{"formula": "CdAl2O4", "sg": "P21/m", "xc": "EV93", "electron effective mass [m_e]": 0.38}
{"formula": "S", "sg": "C2/c", "case": "at 2 GPa", "xc": "PBEsol+D3", "calculated bandgap [eV]": 1.87, "measured": "S (native sulfur, Fddd) at ambient pressure: band gap = 2.6 eV (approximate)"}
{"formula": "SnTe4Ti", "sg": "#36", "xc": "r2SCAN+rVV10", "calculated bandgap [eV]": 0.16}
{"formula": "CdPbSe4Zn", "sg": "#82", "xc": "PET-OMat-S (machine-learned potential)", "volume per atom [Å³/atom]": 29.4}
{"formula": "Ca2GeSiSr2", "sg": "#74", "case": "biaxially strained by +1.5% in the (001) plane", "xc": "HSE06 hybrid DFT", "calculated bandgap [eV]": 0.98}
{"formula": "CrPt2", "sg": "#63", "xc": "SevenNet-0 (machine-learned potential)", "G_VRH [GPa]": 49.97, "Hill Young's modulus E_H [GPa]": 139.3, "Poisson's ratio (Voigt–Reuss–Hill average)": 0.394, "polycrystalline longitudinal elastic wave velocity v_l [km/s]": 4.124, "transverse elastic wave velocity in the polycrystal [km/s]": 1.725, "elastic-constant Debye temperature T_D [K]": 237.8}
{"formula": "BaO6RuSb2Sr2", "sg": "#156", "case": "biaxially strained by +2% in the (0001) plane", "xc": "PBEsol+DMFT", "largest lasting magnetic moment of any d shell in the paramagnetic regime [μB]": 0.055, "maximum instantaneous local moment of a d shell [μB]": 0.999, "quasiparticle mass renormalization": 1.034}
{"formula": "AsCs3O2S2", "sg": "#44", "xc": "vdW-DF3-opt1", "remark": "doubtful", "directional harmonic mean hole mass ⟨1/m_h*⟩⁻¹ [m_e]": 1.551}
{"formula": "Br3PbTl", "sg": "#62", "xc": "r2SCAN meta-GGA", "volume per atom [Å³/atom]": 33.9}
{"formula": "Ag4Hg2SSeSi2Te6", "sg": "#1", "xc": "MACE-MPA-0 (machine-learned potential)", "bulk modulus K [GPa]": 34}
{"formula": "Ba2CN2H2", "sg": "#164", "xc": "r2SCAN meta-GGA", "C11 [GPa]": 64.10, "C12 [GPa]": 26.93, "C13 [GPa]": 28.57, "C33 [GPa]": 67.22, "C44 [GPa]": -1.43}
{"formula": "Al6IrNi4Rh", "sg": "#107", "xc": "PET-OMat-S (machine-learned potential)", "G_VRH [GPa]": 59.91, "Hill Young's modulus E_H [GPa]": 161.0, "C11 [GPa]": 288.6, "C12 [GPa]": 66.77, "C13 [GPa]": 157.7, "C33 [GPa]": 206.9}
{"formula": "Co2S", "sg": "#63", "case": "P = 2 GPa", "xc": "vdW-DF2", "volume per atom [Å³/atom]": 14.8}
{"formula": "AlCrNi2", "sg": "#131", "xc": "r2SCAN meta-GGA", "density of states within about 0.4 eV of the Fermi energy [states/eV per atom]": 0.683, "spin polarisation in the vicinity of the Fermi level [%]": 15.18, "highest spin moment of any atom [μB]": 3.295, "energy relative to the Fm-3m ordering [meV per atom]": 50.63}
{"formula": "CdMg2S4Zn", "sg": "#156", "case": "biaxially strained by +2.4% in the (0001) plane", "xc": "HSE06 hybrid DFT", "calculated E_g (direct) [eV]": 3.039, "directional harmonic mean hole mass ⟨1/m_h*⟩⁻¹ [m_e]": 0.759, "total energy per atom referenced to zero strain [meV per atom]": 8.356, "avg. in-plane stress (+ = tension) [GPa]": 2.539}
{"formula": "FeLiO6Pb2", "sg": "#87", "xc": "r2SCAN+rVV10", "magnetic moment per atom [Bohr magnetons per atom]": 0.18}